Hf2N2Te (space group Immm) | r2SCAN shifted to the HSE06 gap | refractive index at 589 nm (along a) 3.56 | refractive index at 589 nm (along b) 2.73 | refractive index at 589 nm (along c) 3.01